Computed values

formula & functional & ideal work of separation (W$_{sep}$) [J m⁻²] & minimum atom–atom distance between film and substrate [Å] & interfacial dipole [eV] \\
\hline
tetragonal Ba$_2$ZnN$_2$(101) with an InSe(0001) [P$\bar{6}$m2] overlayer & r²SCAN+rVV10 & 0.442 & 3.43 & 2.86 \\